Calculated properties

compound; case; theory; remark; electron work function [eV]
TaSe2; sheet; DFT-r2SCAN; -; 4.8
SnSTe; sheet; PW91+SOC; doubtful; 5.1
TaMo3S8; sheet; PBEsol+SOC; -; 5.8
NbSe2; sheet, -1% uniaxial strain along a shortest lattice vector; DFT-PBE; -; 5.5
ZrVSe2Te2; sheet; DFT (LDA); doubtful; 4.9
ZrSnS2Se2; sheet, +2.4% biaxial strain in its plane; WC; -; 6.2
NdLaSe6; sheet; DFT-PBEsol; -; 5.6
ZrSnSe4; sheet; DFT-PBE; -; 5.9
FeI2; sheet, +2.4% biaxial strain in its plane; RPBE; -; 4.9
PTeAsSe2; sheet, +6% uniaxial strain in its plane, at right angles to a shortest lattice vector, other dimensions held; revPBE+D3(BJ); doubtful; 4.6
HfTiSe2Te2; sheet; DFT-r2SCAN; -; 5.1
TiSnS2Se2; sheet, +1% biaxial strain in its plane; DFT (LDA); -; 6.1
HfVS2Se2; sheet; DFT-PBE; -; 5.6
CdNiTiTe4; sheet, +1% biaxial strain in its plane; DFT-PBE; doubtful; 4.6
MoSSe; sheet; optB88-vdW; doubtful; 5.3
Nb2Se3Te; sheet, +1% biaxial strain in its plane; rev-vdW-DF2; doubtful; 5.6